Computed values

- Ba2P6O17 (No. 4): r2SCAN+rVV10 shear modulus G 24 GPa, E-modulus 61 GPa